Calculated properties

Within SevenNet-0 (machine-learned potential), ZnCdCu2F8 in I422 (remark: doubtful: the cell and its end members may not have kept one structure) is found to have a ΔE_mix vs. I4/mcm CdCuF4 and I4/mcm ZnCuF4 of 4.698 meV/atom.